DFT results

příbramite (CuSbSe2) (Pnma), (010) surface, 6.1 Å film
functional: PBE
valence band maximum below the vacuum level: 4.96 eV
experiment: CuSbSe2 (Pnma): ionisation energy 4.88 eV (hydrazine solution-processed film)

anhydrite-type ClNaO$_{4}$ (001), 10.7 Å thick
functional: PBEsol
valence band maximum below the vacuum level: 7.60 eV

Cl$_{3}$I$_{2}$Na$_{5}$ (100) (C2/m), 12.3 Å thick
functional: HSE06@PBE
valence band maximum below the vacuum level: 7.32 eV

HfO$_{4}$Ti (100) (I$\bar{4}$m2), 5.8 Å thick
functional: optB88-vdW
valence band maximum below the vacuum level: 6.89 eV

BCa$_{3}$N$_{3}$ (110) (P4/mmm), 7.5 Å thick
functional: HSE06@PBE
valence band maximum below the vacuum level: 3.59 eV

WMoTe4 (Cm), sheet, 4 layers
functional: r2SCAN
remark: doubtful
valence band maximum below the vacuum level: 4.95 eV

Ge$_{3}$SiSn$_{2}$ (010) (Cm), H-terminated 8.4 Å slab
functional: PBE+D3(BJ)
valence band maximum below the vacuum level: 4.64 eV

Sb2SSeTe (P21/m), sheet, 2 layers
functional: r2SCAN+rVV10
valence band maximum below the vacuum level: 5.02 eV